{"compound": "hexagonal BrSbTe", "space_group": "P-6m2", "method": "PBE", "electronic density of states near the Fermi level (within about 0.2 eV) [states/eV per atom]": 0.661}